Computed values

amorphous InGaZnO4 quenched at 3 K/ps, O atom (bonded to 2 Ga and 1 Zn at 1.86 to 2.00 Å), melt-quench model no. 8, without defects by HSE06 on r²SCAN geometries (remark: such values missed their lab check; a learned potential made the glass) => ¹⁷O quadrupole coupling constant (C_Q) 5.45 MHz